First-principles data

- V5Cr in Cmmm: PET-OMat-S (machine-learned potential) formation energy per atom -0.02 eV atom⁻¹
- Hf3TaSe8 in P-3m1: r2SCAN+rVV10 average DOS within approximately ±0.4 eV of the Fermi level 0.242 states/eV per atom
- RbSb2Se4 in P-1, As substituting for Se (site 3 of 4), 1 in 24: DFT-HSE06 theoretical largest energy gap near the Fermi level 1.565 eV, theoretical energy of the lowest unoccupied state relative to the highest occupied state 0.000 eV
- TaW2Mo8 in C2/m, (001) face, d_slab = 11.9 Å: r2SCAN+SOC theoretical E_gap 0.00 eV